Computed values

crystal & case & theory & remark & energy relative to the monoclinic film [meV per formula unit] \\
\hline
tetragonal Hf0.5Zr0.5O2:Al,Ta (P42/nmc, 6.25% Al and 6.25% Ta relative to all cations) & film constrained in plane to the (001) net of the polar phase, biaxially strained by +2%, own lowest-energy orientation, alloy modeled by one Hf14Zr14Al2Ta2O64 SQS & DFT-PBEsol & the same calculation in r2SCAN+rVV10 missed its lab check; the tetragonal cell is distorted, and is tetragonal only on average & 85.0 \\